Relaxed structures from a DFT study of P on B's site at the As core of the 90° Shockley partial in BAs (F-43m)

They can include metastable forms and reference structures, such as a clean host or a free molecule. Learned potentials proposed many of the starting structures, and made any amorphous part.

The defect in the dipole's cell (As288B287P, charge +2), relaxed in r2SCAN:
576
Lattice="16.5858 -16.6472 0.0114 18.557 16.6472 -0.0169 0 0 13.5337" pbc="T T T"
As 17.337 -14.204 0.022
B 19.248 -13.495 0.022
As 13.3 -11.436 0.016
As 19.159 -11.424 0.016
B 15.251 -10.734 0.017
B 21.075 -10.705 0.01
As 15.21 -8.653 0.013
As 21.044 -8.653 0.008
As 9.295 -8.64 0.016
B 17.168 -7.967 0.013
As 17.18 -5.893 0.012
As 22.987 -5.922 0.003
B 24.933 -5.267 0.019
B 7.257 -5.165 0.009
B 13.271 -5.171 0.008
B 19.142 -5.21 0.009
As 24.963 -3.217 0.029
As 7.191 -3.073 0.002
As 13.342 -3.086 0.009
As 19.213 -3.139 0.01
B 21.184 -2.47 0.002
B 3.215 -2.427 0.023
B 15.356 -2.416 0.01
As 15.567 -0.342 0.023
B 17.551 0.349 0.005
B 0.99 0.355 0.032
As 17.774 2.422 0.01
As 30.029 2.37 0.015
As 6.494 2.487 0.005
As 12.061 2.552 0.023
P 25.811 2.995 0.02
B 19.762 3.123 0.007
B 31.963 3.134 0.01
B 13.997 3.177 0.009
As 14.073 5.226 0.009
As 19.876 5.198 0.007
As 25.856 5.349 0.015
B 16.015 5.904 0.006
B 21.858 5.885 0.009
B 27.888 5.88 0.004
As 10.252 7.973 -0.007
As 16.049 7.963 0.006
As 21.897 7.971 0.006
B 12.19 8.634 0.014
B 17.99 8.661 0.002
B 23.866 8.667 0.01
As 12.184 10.672 0.031
As 17.975 10.732 0.001
As 23.856 10.764 0.003
B 14.105 11.37 -0.004
B 19.911 11.434 0
As 19.839 13.51 0
B 15.945 14.176 -0.007
B 26.906 -2.591 0.102
As 2.992 -0.337 0.064
B 6.743 0.393 0.077
B 11.604 0.569 0.296
As 27.221 -0.6 0.401
B 9.951 0.564 0.992
As 29.503 -0.558 1.55
As 9.327 2.539 1.525
B 10.286 -5.118 1.65
As 10.305 -3.001 1.589
B 7.366 5.964 1.642
As 14.424 -14.213 1.712
B 16.347 -13.498 1.713
As 16.246 -11.426 1.708
As 22.044 -11.399 1.692
B 12.277 -10.772 1.707
B 18.181 -10.731 1.706
As 12.246 -8.662 1.701
As 18.142 -8.66 1.703
As 23.934 -8.653 1.678
B 14.222 -7.965 1.707
B 20.084 -7.966 1.701
B 25.876 -8.008 1.695
B 8.295 -7.949 1.714
As 25.874 -5.98 1.705
As 14.233 -5.872 1.707
As 20.095 -5.903 1.701
As 8.293 -5.824 1.698
B 16.216 -5.196 1.706
B 22.046 -5.227 1.697
As 22.106 -3.161 1.7
As 4.244 -3.098 1.717
As 16.291 -3.116 1.709
B 29.705 -2.584 1.697
B 24.061 -2.505 1.714
B 6.2 -2.363 1.729
B 12.388 -2.353 1.683
B 18.28 -2.433 1.702
As 18.464 -0.36 1.695
As 24.22 -0.422 1.692
B 20.464 0.332 1.675
B 33.238 0.348 1.685
B 14.692 0.365 1.726
As 14.892 2.44 1.704
As 20.696 2.403 1.699
As 3.645 2.454 1.707
B 28.948 3.009 1.711
B 16.853 3.127 1.704
B 22.734 3.09 1.732
B 5.521 3.193 1.687
B 11.177 3.305 1.685
As 28.845 5.138 1.705
As 16.957 5.198 1.698
As 22.839 5.181 1.698
As 11.203 5.307 1.693
B 13.14 5.934 1.698
B 18.919 5.895 1.699
As 13.158 7.969 1.705
As 18.96 7.97 1.696
As 24.872 7.99 1.709
B 15.088 8.655 1.698
B 20.918 8.668 1.697
As 15.073 10.709 1.697
As 20.907 10.751 1.695
B 16.993 11.418 1.692
B 22.86 11.462 1.697
As 16.923 13.485 1.686
B 18.832 14.2 1.69
As 18.624 16.291 1.698
B 27.805 -5.325 1.752
As 27.802 -3.298 1.796
As 12.727 -0.283 1.768
B 3.966 0.376 1.768
B 24.838 5.862 1.75
As 6.035 -0.265 1.867
B 26.188 0.234 1.944
As 26.84 2.236 1.939
As 9.846 -0.236 3.027
B 8.351 3.275 3.247
B 9.406 -2.297 3.291
As 32.289 -0.386 3.343
B 30.247 0.309 3.319
As 8.332 5.297 3.313
As 17.341 -14.203 3.404
B 19.249 -13.491 3.406
As 13.295 -11.443 3.4
As 19.158 -11.426 3.398
B 15.248 -10.739 3.398
B 21.077 -10.723 3.391
As 9.284 -8.671 3.401
As 15.21 -8.658 3.396
As 21.041 -8.668 3.39
B 17.168 -7.969 3.395
B 22.972 -7.987 3.377
B 11.256 -7.947 3.387
As 17.182 -5.894 3.394
As 22.972 -5.949 3.387
As 11.26 -5.828 3.369
B 24.914 -5.325 3.391
B 13.256 -5.158 3.399
B 19.144 -5.207 3.392
B 7.309 -5.103 3.4
As 24.925 -3.308 3.399
As 30.644 -3.212 3.408
As 13.309 -3.063 3.408
As 19.218 -3.136 3.391
As 7.298 -2.968 3.393
B 21.182 -2.453 3.388
B 3.197 -2.431 3.401
B 15.339 -2.409 3.405
As 21.337 -0.378 3.377
As 2.974 -0.34 3.415
As 15.547 -0.336 3.441
B 23.292 0.295 3.353
B 0.998 0.358 3.391
B 11.789 0.395 3.443
B 17.555 0.35 3.413
As 17.782 2.423 3.395
As 23.698 2.353 3.426
As 29.999 2.385 3.393
As 12.023 2.481 3.372
As 6.471 2.556 3.393
B 13.972 3.142 3.392
B 19.771 3.121 3.399
B 31.951 3.125 3.381
As 25.848 5.139 3.444
As 14.06 5.207 3.389
As 19.883 5.199 3.389
B 27.846 5.848 3.401
B 16.008 5.891 3.389
B 21.868 5.886 3.395
B 10.251 5.967 3.376
As 10.252 7.99 3.387
As 16.044 7.955 3.388
As 21.907 7.979 3.387
B 12.194 8.635 3.4
B 17.985 8.656 3.388
B 23.881 8.686 3.4
As 12.19 10.666 3.42
As 17.971 10.727 3.384
As 23.885 10.796 3.385
B 14.102 11.381 3.395
B 19.906 11.429 3.384
As 19.83 13.504 3.38
B 15.942 14.179 3.376
B 26.826 -2.61 3.506
B 25.791 3.019 3.515
B 6.925 0.561 3.693
As 26.511 -0.616 3.822
B 8.569 0.556 4.402
As 24.214 -0.574 4.938
As 9.188 2.52 4.926
As 10.292 -3.003 5.04
B 33.226 0.347 5.048
B 7.373 5.952 5.03
As 14.408 -14.216 5.092
B 16.338 -13.504 5.095
As 16.241 -11.431 5.092
As 22.041 -11.391 5.091
B 12.29 -10.743 5.089
B 18.177 -10.735 5.09
As 18.138 -8.665 5.088
As 23.938 -8.656 5.065
As 12.258 -8.649 5.08
B 8.289 -7.96 5.092
B 14.227 -7.957 5.085
B 20.078 -7.975 5.082
B 25.874 -7.991 5.087
As 25.874 -5.962 5.097
As 14.241 -5.871 5.084
As 20.087 -5.916 5.083
As 8.291 -5.838 5.086
B 27.809 -5.312 5.123
B 16.222 -5.194 5.085
B 22.031 -5.247 5.078
B 10.277 -5.122 5.066
As 22.076 -3.199 5.08
As 4.224 -3.118 5.085
As 16.303 -3.118 5.087
B 24.018 -2.586 5.076
B 29.662 -2.51 5.086
B 6.158 -2.367 5.082
B 18.291 -2.429 5.084
B 12.339 -2.347 5.12
As 18.485 -0.355 5.094
As 29.485 -0.415 5.056
B 20.465 0.345 5.075
B 3.847 0.372 5.12
B 14.574 0.371 5.146
As 14.878 2.439 5.092
As 20.719 2.416 5.087
As 3.642 2.46 5.088
B 16.851 3.123 5.086
B 22.736 3.102 5.09
B 28.963 3.094 5.098
B 5.525 3.213 5.09
B 11.127 3.176 5.059
As 11.175 5.234 5.063
As 16.957 5.197 5.082
As 22.841 5.185 5.086
As 28.887 5.181 5.086
B 13.119 5.899 5.081
B 18.92 5.89 5.081
B 24.838 5.865 5.105
As 13.146 7.948 5.087
As 18.959 7.966 5.079
As 24.871 7.973 5.088
B 15.082 8.637 5.079
B 20.916 8.66 5.08
As 15.074 10.691 5.077
As 20.903 10.742 5.075
B 16.991 11.416 5.075
B 22.853 11.448 5.076
As 16.925 13.488 5.07
B 18.838 14.201 5.072
As 18.636 16.292 5.06
As 27.801 -3.283 5.16
As 5.799 -0.285 5.172
As 12.495 -0.259 5.242
As 26.996 2.346 5.184
B 27.532 0.301 5.323
As 8.676 -0.266 6.405
B 9.136 -2.327 6.664
As 21.42 -0.384 6.731
As 32.361 -0.377 6.748
B 23.472 0.303 6.703
B 30.417 0.305 6.717
As 23.745 2.37 6.746
B 8.348 3.255 6.66
As 8.323 5.281 6.716
As 17.338 -14.204 6.789
B 19.248 -13.495 6.789
As 13.296 -11.438 6.783
As 19.159 -11.424 6.782
B 15.247 -10.735 6.784
B 21.075 -10.705 6.777
As 9.285 -8.671 6.783
As 15.209 -8.654 6.78
As 21.044 -8.653 6.775
B 11.26 -7.959 6.768
B 17.167 -7.966 6.779
B 22.98 -7.968 6.76
As 11.274 -5.851 6.75
As 17.181 -5.891 6.779
As 22.987 -5.921 6.771
B 24.933 -5.266 6.787
B 7.256 -5.166 6.776
B 13.267 -5.174 6.775
B 19.145 -5.206 6.776
As 24.963 -3.216 6.797
As 30.645 -3.227 6.761
As 7.191 -3.074 6.769
As 13.342 -3.087 6.776
As 19.221 -3.132 6.777
B 21.193 -2.453 6.768
B 3.215 -2.427 6.79
B 15.356 -2.416 6.776
As 2.992 -0.337 6.831
As 15.569 -0.342 6.79
B 0.99 0.356 6.798
B 6.744 0.394 6.843
B 17.553 0.351 6.772
As 17.784 2.422 6.777
As 30.009 2.377 6.782
As 6.494 2.487 6.772
As 12.06 2.552 6.79
B 25.811 3.023 6.799
B 19.773 3.121 6.774
B 31.949 3.133 6.776
B 13.997 3.178 6.776
As 25.849 5.141 6.782
As 14.073 5.227 6.776
As 19.882 5.195 6.774
B 10.25 5.944 6.752
B 16.015 5.904 6.772
B 21.864 5.88 6.776
B 27.841 5.853 6.771
As 10.252 7.973 6.76
As 16.049 7.963 6.772
As 21.901 7.966 6.773
B 12.19 8.633 6.781
B 17.989 8.662 6.769
B 23.869 8.66 6.776
As 12.184 10.67 6.797
As 17.975 10.732 6.767
As 23.858 10.757 6.769
B 14.104 11.371 6.762
B 19.911 11.435 6.767
As 19.838 13.51 6.767
B 15.943 14.178 6.759
B 26.905 -2.589 6.872
B 11.603 0.569 7.063
As 27.212 -0.596 7.171
B 9.951 0.564 7.758
As 29.495 -0.56 8.31
As 9.327 2.539 8.292
As 23.933 -8.654 8.445
B 10.283 -5.121 8.415
As 10.305 -3.003 8.355
B 12.388 -2.353 8.449
As 24.231 -0.416 8.448
B 20.476 0.34 8.435
B 33.238 0.348 8.449
B 7.366 5.964 8.409
As 14.423 -14.213 8.472
B 16.346 -13.498 8.479
As 16.246 -11.426 8.474
As 22.044 -11.399 8.459
B 12.266 -10.776 8.472
B 18.181 -10.73 8.473
As 12.243 -8.665 8.465
As 18.142 -8.66 8.469
B 8.291 -7.956 8.473
B 14.219 -7.966 8.472
B 20.084 -7.965 8.467
B 25.876 -8.008 8.462
As 25.874 -5.981 8.471
As 14.233 -5.873 8.473
As 20.096 -5.902 8.467
As 8.292 -5.831 8.462
B 27.805 -5.327 8.519
B 16.216 -5.195 8.472
B 22.046 -5.224 8.463
As 22.109 -3.158 8.464
As 4.244 -3.099 8.483
As 16.293 -3.115 8.475
B 29.703 -2.585 8.463
B 24.061 -2.499 8.481
B 6.2 -2.363 8.495
B 18.283 -2.429 8.467
As 18.474 -0.357 8.458
As 12.727 -0.283 8.534
B 3.966 0.376 8.534
B 14.692 0.365 8.492
As 26.74 2.309 8.52
As 14.893 2.44 8.469
As 20.733 2.409 8.455
As 3.645 2.454 8.473
B 28.883 2.991 8.465
B 16.854 3.128 8.466
B 22.769 3.081 8.455
B 5.521 3.193 8.454
B 11.177 3.305 8.451
As 28.836 5.127 8.457
As 16.958 5.199 8.464
As 22.852 5.171 8.462
As 11.203 5.307 8.459
B 24.852 5.842 8.477
B 13.14 5.934 8.465
B 18.919 5.895 8.462
As 13.158 7.969 8.472
As 18.96 7.97 8.462
As 24.877 7.964 8.466
B 15.087 8.655 8.464
B 20.918 8.667 8.46
As 15.073 10.709 8.463
As 20.907 10.75 8.46
B 16.993 11.418 8.459
B 22.86 11.462 8.46
As 16.922 13.485 8.452
B 18.831 14.2 8.456
As 18.623 16.291 8.463
As 27.802 -3.302 8.559
As 6.034 -0.265 8.634
B 26.19 0.278 8.695
As 9.845 -0.236 9.793
B 8.351 3.275 10.014
B 22.972 -7.986 10.143
As 11.26 -5.828 10.134
B 9.406 -2.297 10.056
As 21.34 -0.378 10.137
As 32.291 -0.387 10.108
B 23.296 0.296 10.111
B 30.249 0.304 10.078
As 30 2.381 10.122
As 12.023 2.481 10.138
B 19.771 3.12 10.14
B 31.952 3.125 10.141
As 8.332 5.296 10.079
B 21.869 5.886 10.146
B 10.251 5.966 10.143
As 21.907 7.979 10.15
B 23.881 8.686 10.145
As 23.884 10.797 10.148
B 19.906 11.429 10.15
As 19.83 13.504 10.146
B 15.942 14.178 10.142
As 17.341 -14.203 10.17
B 19.249 -13.491 10.173
As 13.295 -11.443 10.16
As 19.158 -11.426 10.164
B 15.248 -10.739 10.164
B 21.077 -10.723 10.158
As 9.285 -8.67 10.161
As 15.211 -8.658 10.161
As 21.041 -8.668 10.156
B 17.168 -7.969 10.161
B 11.257 -7.947 10.152
As 17.183 -5.894 10.16
As 22.972 -5.949 10.153
B 24.914 -5.325 10.158
B 13.256 -5.158 10.164
B 19.144 -5.207 10.158
B 7.309 -5.103 10.162
As 24.925 -3.308 10.163
As 30.646 -3.215 10.171
As 13.309 -3.062 10.173
As 19.219 -3.136 10.156
As 7.298 -2.967 10.158
B 21.183 -2.452 10.153
B 3.197 -2.431 10.166
B 15.34 -2.409 10.17
As 2.974 -0.34 10.181
As 15.547 -0.336 10.206
B 0.998 0.357 10.157
B 11.789 0.395 10.209
B 17.556 0.351 10.174
As 17.782 2.423 10.157
As 23.701 2.353 10.174
As 6.471 2.556 10.16
B 25.795 3.023 10.204
B 13.972 3.142 10.158
As 25.85 5.142 10.19
As 14.06 5.207 10.156
As 19.884 5.199 10.151
B 27.847 5.85 10.156
B 16.008 5.891 10.155
As 10.252 7.989 10.154
As 16.044 7.955 10.154
B 12.194 8.634 10.167
B 17.985 8.656 10.153
As 12.19 10.665 10.186
As 17.971 10.727 10.15
B 14.103 11.379 10.161
B 26.827 -2.611 10.267
B 6.925 0.561 10.459
As 26.519 -0.616 10.554
B 8.569 0.556 11.168
As 24.215 -0.576 11.694
As 9.189 2.52 11.693
As 23.938 -8.656 11.832
As 12.263 -8.644 11.843
B 20.078 -7.975 11.849
As 14.242 -5.87 11.849
As 20.086 -5.916 11.85
B 22.031 -5.248 11.844
B 10.279 -5.12 11.832
As 22.075 -3.201 11.844
As 10.293 -3.001 11.806
B 24.019 -2.587 11.841
B 6.158 -2.367 11.848
B 18.288 -2.432 11.849
As 29.505 -0.429 11.818
B 20.458 0.337 11.835
B 33.228 0.345 11.813
As 27.118 2.287 11.763
As 20.684 2.41 11.843
B 16.849 3.123 11.848
B 22.703 3.112 11.814
B 11.127 3.175 11.826
As 11.175 5.233 11.83
As 16.956 5.197 11.847
As 22.83 5.195 11.85
As 28.898 5.193 11.838
B 13.119 5.899 11.848
B 18.919 5.89 11.844
B 24.824 5.888 11.833
B 7.373 5.952 11.797
As 18.959 7.966 11.844
As 24.867 8.001 11.844
B 15.083 8.637 11.846
B 20.916 8.661 11.843
As 15.074 10.691 11.844
As 20.903 10.743 11.84
B 16.992 11.416 11.842
B 22.853 11.449 11.84
As 16.926 13.488 11.836
B 18.839 14.2 11.838
As 18.637 16.291 11.827
As 14.409 -14.218 11.854
B 16.339 -13.504 11.861
As 16.241 -11.431 11.858
As 22.041 -11.391 11.857
B 12.3 -10.738 11.854
B 18.177 -10.736 11.857
As 18.138 -8.666 11.854
B 8.293 -7.953 11.851
B 14.231 -7.956 11.851
B 25.874 -7.992 11.854
As 25.874 -5.962 11.863
As 8.292 -5.831 11.85
B 27.809 -5.313 11.889
B 16.222 -5.195 11.851
As 27.801 -3.283 11.922
As 4.223 -3.117 11.851
As 16.301 -3.119 11.853
B 29.668 -2.519 11.852
B 12.34 -2.346 11.886
As 18.478 -0.358 11.857
As 5.799 -0.285 11.939
B 3.846 0.372 11.886
B 14.575 0.371 11.912
As 14.877 2.439 11.857
As 3.642 2.46 11.855
B 29.027 3.108 11.853
B 5.525 3.213 11.857
As 13.146 7.947 11.855
As 12.495 -0.259 12.008
B 27.555 0.256 12.068
As 8.676 -0.266 13.172
B 9.137 -2.327 13.431
B 8.348 3.255 13.427
B 22.98 -7.969 13.527
B 11.274 -7.95 13.535
As 11.277 -5.843 13.517
As 30.647 -3.23 13.53
As 21.384 -0.406 13.501
As 32.368 -0.379 13.516
B 23.434 0.243 13.469
B 30.424 0.298 13.485
As 23.501 2.302 13.514
As 8.323 5.281 13.483
B 10.25 5.944 13.519
